At the r2SCAN+rVV10 level, the reaction B-O + H2S → B-SH + H-O of one molecule with one B-O bond in B- and P-doped silica glass with B:P:Si = 3:2:14 (simulated as Si28B6P4O75) (at one 1.36 Å bond picked as typical, with the attacked B bonded to 3 O, and the leaving O to 1 B and 1 Si at an angle of 137° to the bond) (remark: the glass is a bond-switching model) shows a ΔZPE of the pre-reaction complex (vs. free molecule + bare glass) of 0.10 eV.
According to PBEsol on rescaled r2SCAN geometries, a free-standing 0.95 nm diameter [001] nanowire of TiSi2 (Cmcm) (18 atoms per repeat, as Ti6Si12, 300 K, current along the wire) (remark: not checked against measurements; its moments gain little, and may vanish with more k-points) has a conductance in the ballistic limit of 3.87 G₀, a specific ballistic conductance Gb/A of 0.424 ×10¹⁵ S/m², a (G_bal/A)/(G_bal/A)_bulk of 1.11 and a CRTA conductivity divided by the bulk value at identical τ of 0.621.
According to DFT-r2SCAN, the point defect Ag(Ga) in GaAs (in its lowest form at each charge) has a (0/-) level relative to the valence band maximum of 0.20 eV, a pressure coefficient of the (0/-1) transition level relative to the valence band maximum of 2 meV/GPa and a pressure coefficient of EC − ε(0/-1) of 108 meV/GPa. Measurements on GaAs (F-43m) find a defect level above the valence band of 0.238 eV (single crystal, for Ag, acceptor).
At the harmonic transition-state theory on r2SCAN+rVV10//rev-vdW-DF2 level, the reaction Ir(C2H4)2(acac)* → Ir(C2H4)(acac)* + C2H4* on Ir(111) precovered with 15.5 Zn per nm² (1.61 nm² cell, acac: acetylacetonate) (remark: the same calculation in rev-vdW-DF2 missed its lab check on clean surfaces' barriers; may be too fast, as any rise to the separated fragments isn't counted) shows a log10(kf/s⁻¹) at 200 °C of 6.9, a log10(kf/s⁻¹) at 300 °C of 8.2, a log10(kf/s⁻¹) at 400 °C of 9.1 and a log₁₀ of the surface reaction probability per collision from the gas phase at 300 °C of -1.5.
According to r2SCAN + harmonic transition-state theory, F migration by the interstitial mechanism in Zr (P63/mmc) (in the fastest direction, nearly isotropic, under 1 bar of F2, as if the solution stayed dilute and no compound formed) (remark: not checked against measurements; beyond the dilute limit, so only a formal value) has a log10 P (permeability in atoms/m/s, T = 100 °C) of 57.2, a log10 P (permeability in atoms/m/s, T = 400 °C) of 39.8 and a log10 P (permeability in atoms/m/s, T = 800 °C) of 31.8.
At the DFT-HSE06 level, vanadium incorporated on the lanthanum sublattice in hexagonal La2O3 (net spin 3 μB at charge -1 and 4 μB at charge -2, in a metastable form at charge -1) (remark: it has rearranged away from the named sites; such energies were too low in their lab check) shows a Franck-Condon photoionization energy for electron release from charge -2 of 1.76 eV.
At the DFT-HSE06 level, an O vacancy with added F near the interface of Al2O3 on Ge(001) (0.4 Å into the amorphous Al2O3 from interface 1, the upper (001) face of Ge against Al2O3) (remark: one site in one model; includes a wider rearrangement of the stack; the carrier is trapped on other atoms nearby; its rebonding leaves an atom further out short of a bond; its depth differs with its charge; not checked against measurements) shows a F binding energy at fixed charge state q = -1 (free-atom reference, positive = bound) of 4.97 eV.
At the ωB97M-V/SMD//B3LYP-D4 level, the aqueous Cd(OH)(H2O)2-SH + OH⁻ reaction (Cd–S cleavage, CdS cluster model) (3 further explicit waters, etchant at 1 mol/L, hydrolysis) (remark: this method missed its lab check; the metal has fewer neighbors than in many solids, so may react far more easily than its film; the metal may hold too few waters; ωB97M-V's barriers on metals are below measured ones) shows an activation free energy at 25 °C (largest rise from the reactants or any earlier minimum) of 60.8 kJ/mol and a log10 of the Eyring rate constant per bond (s⁻¹) at 25 °C and 1 M etchant of 2.1.
At the r2SCAN+rVV10//rev-vdW-DF2 level, the reaction Pt(CO)* → Pt* + CO* on Si-terminated PtSi(011) (axes b < a < c) precovered with 5.1 Cl per nm² (1.58 nm² cell) (remark: this method puts whole depositions too far uphill; the surface itself rearranges) shows a reaction energy relative to isolated adsorbed species, without coadsorbate interactions of 1.43 eV.
At the ωB97M-V/C-PCM//B3LYP-D4 level, the aqueous oxidation of the Zn-S bond of Zn(OH)(H2O)2-SH (a cluster model of ZnS) by Br2 (3 further explicit waters, etchant at 1 mol/L, multistep oxidation) (remark: this method missed its lab check; includes the metal's uptake of water; the metal may hold too few waters) shows a Gibbs energy change ΔG for forming the prereaction complex from the separated reactants at 25 °C of -3.8 kJ/mol, a G_rel of the 1st TS (forming S–Br bond, 25 °C, zero at separated reactants) of -1.7 kJ/mol, a ΔG_INT1 vs. separate reactants (bond unbroken, no new ligand other than H2O on the metal, 25 °C) of -35.9 kJ/mol, a Gibbs energy of the second intermediate relative to the separated reactants, with the bond intact and no new group other than water on the metal after the oxidant has split, 25 °C of -151.0 kJ/mol, a Gibbs energy of the third intermediate relative to the separated reactants (with the bond whole and a new group other than water on the metal after the oxidant has split, 25 °C) of -175.2 kJ/mol and a ΔG(TS4) vs. separated reactants (Zn–S cleavage, 25 °C) of -128.7 kJ/mol.
At the rev-vdW-DF2 level, RhCl(CO)2 adsorbed on Si-terminated MnP-type RhSi(011) (axes b < a < c) precovered with 3.8 N(CH3)2 per nm² (1.58 nm² cell) (remark: this method missed its lab check on clean surfaces; it may split as it lands) shows an adsorption energy difference from the bare surface (positive if weaker) of 0.19 eV.
According to DD-PBE0 on HSE06 geometries, the C(Ge)–H(i) pair in Ge (at the measured lattice, charge 0, spin 1/2, about C3v symmetry, nucleus: Ge with 4 Ge at 2.41 to 2.45 Å, 2.41 Å from the atom with the most spin, mean of 3 alike) has a N↑ − N↓ in the atom's Voronoi cell of 0.024 electrons.
According to DFT-HSE06, an O vacancy plus N close to the interface between orthorhombic-phase Hf0.5Zr0.5O2(100) and amorphous Al2O3 (0.0 Å into the amorphous Al2O3 from interface 1) (remark: one site in one model) has a total spin magnetic moment (q = +1) of 0.00 μB, a shortest bond length of the N atom, to O, charge state +1 of 1.501 angstrom and an intrinsic atomic orbital (IAO) partial charge of N in charge state +1 of -0.60 e.
At the rev-vdW-DF2 level, an adlayer of CuCp on Al/Cu-terminated η2-CuAl(001) (axes b < c < a) (1.23 nm² cell) shows an eΦ at an adsorbate coverage of 3.2 per nm² of 4.15 eV, a q_Bader per adsorbate (average, 3.2 nm⁻²) of -0.80 e, an eΦ at an adsorbate coverage of 4.1 per nm² of 4.64 eV, a q_Bader per adsorbate (average, 4.1 nm⁻²) of -0.73 e, an eΦ at an adsorbate coverage of 4.9 per nm² of 4.72 eV and a q_Bader per adsorbate (average, 4.9 nm⁻²) of -0.62 e.
According to optB88-vdW//rev-vdW-DF2, Si2H6 on Si-terminated Mo3Si(110) with 17.7 F atoms per nm² preadsorbed (1.35 nm² cell) (remark: the same calculation in rev-vdW-DF2 missed its lab check on clean surfaces; the surface itself rearranges; it may split as it lands) has an energy of adsorption (negative = exothermic) of -0.42 eV.
According to r2SCAN+rVV10//rev-vdW-DF2, the reaction WH2Cp2* + H* → WHCp2* + H2* on W(110) (remark: the same calculation in rev-vdW-DF2 missed its lab check; an adsorbate's ring lies on the surface, and has nearly left its metal; the barrier may be far too high, as the path may not begin at the reactant's lowest pose) has a transition-state energy relative to the separately adsorbed reactants of 1.97 eV.
According to r2SCAN+rVV10, (Zn, Mo)-codoped GaN in the rocksalt structure (25% and 8.33% of cation sites, respectively) (stress-free, one quasi-random Ga32Zn12Mo4N48 cell) has a unit-cell volume per cation site of 19.45 Å^3.
At the DFT (LDA) level, a bilayer of WSiGeN4 (N-Ge-N-W-N-Si-N from the bottom) on WSiGeN4 (N-Si-N-W-N-Ge-N from the bottom) in AbBcBbA BaAcAaB stacking (sites lettered from the bottom, anions in capitals) (remark: not checked against measurements) shows a theoretical band-gap energy of 1.51 eV.
At the optB88-vdW on rev-vdW-DF2 geometries level, an ordered monolayer of the phosphonic acid C18H39O3P (R-PO(OH)2 → RPO3H* + ½ H2, R = octadecyl) on clean (110) facet of NiAl (3.46 molecules per nm², 2 per cell) (remark: not checked against measurements; noisy by about 0.05 eV) shows a Φ_bare of 4.89 eV.
At the harmonic transition-state theory on rev-vdW-DF2 level, the reaction MoH2Cp2* → MoH2(Cp)* + (Cp)* on Mo(110) precovered with 10.3 CO per nm² (1.75 nm² cell) (remark: this method missed its lab check on clean surfaces' barriers; an adsorbate's ring lies on the surface, and has nearly left its metal; an adsorbed state may be short-lived; the saddle has no imaginary mode on a rigid slab; may be too fast, as any rise to the separated fragments isn't counted) shows a log10(kf/s⁻¹) at 200 °C of 6.7, a log10(kf/s⁻¹) at 300 °C of 7.8 and a log10(kf/s⁻¹) at 400 °C of 8.6.
According to DFT-r2SCAN, an O vacancy holding one H (charge +1) in amorphous InGaZnO4 (remark: not checked against measurements; a learned potential made the glass; with the core hole its sign may differ; some sites aren't minima in HSE06; some sites include a lasting rearrangement of the glass) has a 1σ scatter of initial-state O 1s core-level binding-energy shifts over 48 sites, each averaged over the O within 4 Å of the defect, with respect to the same atoms in the defect-free structure of 0.08 eV.
At the DFT-r2SCAN level, the point defect Au(Ga) in β-Ga2O3 (C2/m, monoclinic) (on the Ga site with 6 O neighbours at a mean 2.00 Å, net spin 0 μB at charge 0 and 1 μB at charge -1) (remark: such barriers missed their lab check, and real ones can be far lower) shows a classical barrier to electron trapping by the defect in charge state 0, from configuration-coordinate curves of 0.08 eV and an Eb (Marcus), electron capture, q = 0 of 0.07 eV.
At the DFT-HSE06 level, Sn substituting for Ga together with added F near the amorphous SiO2/amorphous InGaZnO4 interface (structural model 2) (6.3 Å into the amorphous InGaZnO4 from interface 1) (remark: one site in one model; includes a wider rearrangement of the stack; not checked against measurements) shows a F binding energy relative to interstitial F 7.0 Å into a-InGaZnO4, positive if bound, EF at the VBM of a-InGaZnO4 of 0.69 eV.
According to HSE06 on r2SCAN geometries, an In atom (bonded to 5 O at 2.05 to 2.30 Å) in amorphous indium-gallium oxide (3:1 In:Ga) (defect-free, quenched sample 6) (remark: such values missed their lab check, which had only other elements; a learned potential made the glass; the sign means little, as η is near 1) has a C_Q(¹¹⁵In) of -282 MHz.